Simulation summary

When KBO2 in R-3c is calculated with r2SCAN (remark: without LO-TO splitting), the highest phonon wavenumber at q = 0 (without LO–TO splitting) is 1548 cm⁻¹. When ZnBeTe2 in R3m is calculated with r2SCAN+rVV10 and r2SCAN, the position of the strongest infrared absorption band is 397 cm⁻¹, the intensity of the strongest infrared line is 618 km/mol, the sum of IR intensities is 1115 km/mol and the maximum polar LO phonon wavenumber is 483 cm⁻¹. We ran r2SCAN+rVV10 on IrS4 in P21/c (at 300 K) (remark: metallic, and in good metals electrons carry most of the heat; the lattice part leaves out scattering by electrons, so may be too high) and found that its lattice thermal conductivity κL of an individual 100 nm crystallite along the a axis is 3.0 W/m·K, its lattice thermal conductivity along the b axis within a single 100 nm grain is 8.1 W/m·K and its c-axis lattice thermal conductivity of a single 100 nm grain is 11 W/m·K. We ran HSE06 + spin-orbit coupling on holes in BaZn2Si2O7 in Cmcm and found that its S at carrier concentration 1e+18 cm⁻³ and T = 600 K is 717 μV K⁻¹, its S at carrier concentration 1e+19 cm⁻³ and T = 600 K is 518 μV K⁻¹, its S at carrier concentration 1e+20 cm⁻³ and T = 600 K is 321 μV K⁻¹ and its S at carrier concentration 1e+21 cm⁻³ and T = 600 K is 132 μV K⁻¹. We ran r2SCAN + spin-orbit coupling on Hf3PN6 in Cmc21 (remark: The undoped crystal's own electrons and holes change the coefficient by 10 μV/K or more up to 10²¹ per cm³ at 300 K, up to 10²¹ at 600 K and up to 10²¹ at 900 K, and the second set's often at heavier doping and lower temperature too. Those values, of which some even have their sign reversed, hang on the overlap, and on giving electrons and holes the same relaxation time. r2SCAN can close a real gap. HSE06 gives these bands no gap) and found that its number density of carriers of each sign without doping at room temperature is 4.1e+21 per cm³, its number density of carriers of each sign without doping at 600 K is 4.1e+21 per cm³ and its number density of carriers of each sign without doping at 900 K is 4.1e+21 per cm³. When BaRh3Ge2 in P6/mmm is calculated with r2SCAN, the wavenumber of the most intense Raman band is 196 cm⁻¹. When electrons in InAl2Sb3 in Cc is calculated with r2SCAN + spin-orbit coupling, the largest ratio of power factor to scattering time at room temperature is 23 ×10¹⁰ W/(m K² s), the largest ratio of power factor to scattering time at 600 K is 67 ×10¹⁰ W/(m K² s) and the largest ratio of power factor to scattering time at 900 K is 110 ×10¹⁰ W/(m K² s). When Sr3BN3 in P4/mmm is calculated with r2SCAN + spin-orbit coupling (remark: The undoped crystal's own electrons and holes change the coefficient by 10 μV/K or more up to 10¹⁸ per cm³ at 900 K, and the second set's often at heavier doping and lower temperature too. Those values hang on the gap, and on giving electrons and holes the same relaxation time. r2SCAN usually makes a gap too narrow. HSE06 gives these bands a gap of 1.30 eV), the undoped Seebeck coefficient at 600 K is -316 μV K⁻¹ and the undoped Seebeck coefficient at 900 K is -216 μV K⁻¹. We ran HSE06 + spin-orbit coupling on ordered In0.875Al0.125As in F-43m and found that its intrinsic electrical conductivity divided by the relaxation time at 600 K is 0.0076 ×10¹⁸ per Ω m s and its intrinsic electrical conductivity divided by the relaxation time at 900 K is 0.10 ×10¹⁸ per Ω m s. When calcium ferrite (CaFe2O4) is calculated with r2SCAN+U and HSE06, the position of the strongest infrared absorption band is 293 cm⁻¹, the intensity of the strongest infrared line is 1907 km/mol, the sum of IR intensities is 6497 km/mol and the maximum polar LO phonon wavenumber is 663 cm⁻¹. We ran r2SCAN + spin-orbit coupling on electrons in BaTi2O5 in C2/m and found that its S at carrier concentration 1e+18 cm⁻³ and T = 300 K is -502 μV K⁻¹, its S at carrier concentration 1e+19 cm⁻³ and T = 300 K is -306 μV K⁻¹, its S at carrier concentration 1e+20 cm⁻³ and T = 300 K is -132 μV K⁻¹ and its S at carrier concentration 1e+21 cm⁻³ and T = 300 K is -36 μV K⁻¹. When Ag2HgGeO4 in Fmm2 is calculated with r2SCAN, the pressure dependence ∂νi/∂P of the highest-frequency vibration is 7.4 cm-1/GPa, the mode Grüneisen parameter γ(ω_max) is 0.78, the minimum mode Grüneisen parameter for frequencies at or above 50 cm-1 is 0.11 and the incompressibility is 77 GPa. When BaFe2P2 in I4/mmm is calculated with r2SCAN (remark: may be too low, without LO-TO splitting), the maximum phonon frequency is 355 cm⁻¹. When AgAuAl2O4 in P-6m2 is calculated with r2SCAN, the cv at 298 K is 0.346 J/g·K. We ran r2SCAN+rVV10 on ZnMnGa4Se8 in P-4 and found that its volume per atom is 24.1 A^3/atom. We ran r2SCAN on KBiP2S6 in P21 (at 300 K) and found that its κL along a is 0.59 W/m·K, its κph ∥ b is 0.52 W/m·K and its lattice thermal conductivity along the c axis is 0.40 W/m·K. When Li3AuO3 in P42/mnm is calculated with r2SCAN, the Li RMS displacement per axis at 298 K is 0.125 angstrom, the Au RMS displacement per axis at 298 K is 0.077 angstrom and the O RMS displacement per axis at 298 K is 0.090 angstrom. When SrLaNiRuO6 in Pc is calculated with r2SCAN+U (remark: without LO-TO splitting), the highest phonon wavenumber at q = 0 (without LO–TO splitting) is 714 cm⁻¹. When CoPt3 in Pm-3m (at 600 K) is calculated with r2SCAN, the ω at 50% κph accumulation is 63 cm⁻¹ and the ω at 90% κph accumulation is 140 cm⁻¹. We ran r2SCAN on LaEr3S6 in P21/m and found that its cv at 298 K is 0.278 J/g·K. When α-Bi2O2(SeO3) is calculated with HSE06, the ε∞ is 4.54, the refractive index is 2.13, the double refraction is 0.115, the R (below Eg) is 0.130 and the electronic part of the polarisability (αel) is 16.3 Å³ per formula unit. We ran r2SCAN+rVV10 on LaBiS3 in P21/m and found that its lanthanum phonon band centre is 108 cm⁻¹, its bismuth phonon band centre is 78 cm⁻¹ and its sulfur phonon band centre is 204 cm⁻¹. We ran HSE06 + spin-orbit coupling on HfRhBi in F-43m and found that its undoped Seebeck coefficient at 600 K is -119 μV K⁻¹ and its undoped Seebeck coefficient at 900 K is -51 μV K⁻¹. When Bi2(SeO4)(TeO3)2 in C2/c is calculated with r2SCAN, the Bi RMS displacement per axis at 298 K is 0.108 angstrom, the Te RMS displacement per axis at 298 K is 0.102 angstrom, the Se RMS displacement per axis at 298 K is 0.106 angstrom and the O RMS displacement per axis at 298 K is 0.145 angstrom.